Computed values

The (010) surface of Ag3Sn in Imm2 (ending in AgSn over Ag) was studied in DFT-r2SCAN, where its work function equals 4.3 eV.

Within DFT-HSE06, CuAsS2 in Pnma is found to have a computed layer band gap of 0.96 eV.